DFT results

According to DD-PBE0, AlGaIn₂P₄ (space group Pm, no. 6) has a calculated energy band gap of 1.64 eV. When Al0.25Ga0.25In0.5P (alloy, F-43m) is measured, the band gap is 2.25 eV (disordered alloy, at direct-indirect crossover composition).